Formula, Case, Theory, Remark, Result
adsorbate-free Ir(111), "O atom (bonded to C; O-C 1.14 Å; one of 2 alike) of intact adsorbed dicobalt hexacarbonyl tert-butylacetylene, adsorption density 0.63 nm⁻²", r2SCAN ΔSCF on r2SCAN+rVV10 geometries, "not checked against measurements; partly dissociated, with a bond stretched by over 18%; at best metastable, as a reacted form is lower", "initial-state part of the O 1s shift (relative to O bonded to C in gaseous CCTBA, after adding the adsorbate-free surface's work function) 0.33 eV"
"La₂O₃(0001) (hexagonal phase, clean surface)", "surface O atom (bonded to 4 La; 1.3 Å below the adsorbate-free surface's top heavy atom; one of 2 alike) beside reacted Si2Cl6 (split into Cl4Si2 (on La and O) and 2 × Cl (on La)), adsorption density 0.83 nm⁻²", r2SCAN ΔSCF on r2SCAN+rVV10 geometries, "its lab check passed, but had no case like this; the substrate's O line converged slowly; other products may be lower", initial-state contribution to the O 1s core-level shift relative to the substrate peak -0.36 eV
all-amorphous HfO₂-on-Al₂O₃ stack, O atom (bonded to 3 Hf at 2.04 to 2.16 Å; 5.1 Å from the defect's centre; 5.8 Å into the amorphous HfO2 from the other interface) at an O vacancy (charge -2; spin moment 2 μB; 5.1 Å into the amorphous HfO2 from the interface) in a stack, PBEsol ΔSCF on HSE06 geometries, atoms' shifts narrowly missed their lab check; one small model of the interface; includes a wider rearrangement of the stack, ΔE_init(O 1s) relative to the mean binding energy inside defect-free a-HfO₂ -0.61 eV; final-state contribution to the O 1s core-level shift relative to the mean line inside defect-free amorphous HfO₂ -0.04 eV
SiO₂ film on the Si(001) substrate in model 3, O atom (bonded to 2 Si at 1.62 to 1.64 Å with an angle of 144°; 4.1 Å from the defect's centre; 0.6 Å into the amorphous SiO2 from the interface) at a Si vacancy with added H (charge 0; spin moment 1 μB; 3.0 Å into the Si from the interface) in a stack, PBEsol ΔSCF on HSE06 geometries, atoms' shifts narrowly missed their lab check; one small model of the interface; atoms move off their sites, ΔE_init(O 1s) relative to the mean binding energy inside defect-free a-SiO₂ 0.13 eV; final-state contribution to the O 1s core-level shift relative to the mean line inside defect-free amorphous SiO₂ -0.96 eV